Simulation summary

Measurements on CaF2 (fluorite, Fm-3m) find a formation enthalpy of -1228 kJ/mol (298.15 K).
Q: What does r²SCAN+D3(BJ) give for orthorhombic CaF₂ (remark: doubtful: it includes the strain energy of another functional's geometry)?
A: The formation energy per atom is -4.3 eV atom⁻¹.

Q: What does BEEF-vdW give for the Ba-Zn-In compound BaZnIn (space group C2/m, no. 12)?
A: The volume is 31 Å3/atom.

Q: What does DFT (LDA) give for the Ti-Ni-Cu-Al compound TiNiCuAl (space group F-43m, no. 216) (remark: without LO-TO splitting)?
A: The highest optical phonon frequency at Γ is 320 1/cm.

Task: estimate the MS1 result for the Ru-Cu-Ni compound Ru₂CuNi (space group Pmm2, no. 25).
Answer: N(E) within ~0.2 eV of E_F 0.874 states/eV per atom and mean Fermi speed 3.526 10⁵ m/s